## KCa2Cd2P3 (potassium calcium cadmium phosphide) (space group #166)
r²SCAN+rVV10 results
total magnetic moment per atom: 0.00 μ_B/atom

## EuIr2P (space group R-3m)
r2SCAN meta-GGA results
total magnetic moment per atom: 0.00 μ_B/atom

## GdAuGe (space group P-6m2)
r2SCAN meta-GGA results
total magnetic moment per atom: 0.00 μ_B/atom

## TlMnCrO4 (space group Pmmn)
r²SCAN+rVV10 results
remark: the magnetic order is undecided
total magnetic moment per atom: 0.00 μ_B/atom

## NaSnBi intermetallic (space group #186)
r2SCAN meta-GGA results
total magnetic moment per atom: 0.00 μ_B/atom

## RbF3 (rubidium fluoride) (space group #198)
r2SCAN meta-GGA results
total magnetic moment per atom: 0.00 μ_B/atom

## BaCl2F8 (space group #97)
r2SCAN meta-GGA results
total magnetic moment per atom: 0.00 μ_B/atom

## OsAsTe (space group #4)
r2SCAN meta-GGA results
total magnetic moment per atom: 0.00 μ_B/atom

## Sr3Lu2O5Br2 (space group #139)
DFT (PBE) results
total magnetic moment per atom: 0.00 μ_B/atom

## SbBO4 (space group #82)
r2SCAN meta-GGA results
total magnetic moment per atom: 0.00 μ_B/atom

## NaBaP (space group P-62m)
r2SCAN meta-GGA results
total magnetic moment per atom: 0.00 μ_B/atom

## Mn4FeIr intermetallic (space group #129)
r2SCAN meta-GGA results
total magnetic moment per atom: 0.99 μ_B/atom

## CuCrS2 (copper chromium sulfide) (space group #160)
DFT (PBE) results
total magnetic moment per atom: 0.00 μ_B/atom

## Nb2VPt (space group Ama2)
DFT (PBE) results
total magnetic moment per atom: 0.11 μ_B/atom

## ThTaN3 (thorium tantalum nitride) (space group #161)
r2SCAN meta-GGA results
total magnetic moment per atom: 0.00 μ_B/atom

## tetragonal BaNi2As2
DFT (PBE) results
total magnetic moment per atom: 0.00 μ_B/atom

## HfZrSi2Se2 (space group #129)
r2SCAN meta-GGA results
total magnetic moment per atom: 0.00 μ_B/atom

## Rh3TlPbTe2 (rhodium thallium lead telluride) (space group #166)
r2SCAN meta-GGA results
total magnetic moment per atom: 0.00 μ_B/atom

## BaThS5 (space group Pmmm)
r2SCAN meta-GGA results
total magnetic moment per atom: 0.00 μ_B/atom

## BaMg4GeSb2 (space group P4/mmm)
HSEsol results
total magnetic moment per atom: 0.00 μ_B/atom

## Rb2KFeF5 (rubidium potassium iron fluoride) (space group #44)
r²SCAN+U results
remark: the magnetic order is undecided
total magnetic moment per atom: 0.44 μ_B/atom

## Rb2ZrTe3 (space group Cmcm)
DFT (PBE) results
total magnetic moment per atom: 0.00 μ_B/atom

## NaScTiF6 (sodium scandium titanium fluoride) (space group #163)
r2SCAN meta-GGA results
remark: the magnetic order is undecided
total magnetic moment per atom: 0.22 μ_B/atom

## LaIrSiP (space group #129)
r2SCAN meta-GGA results
total magnetic moment per atom: 0.00 μ_B/atom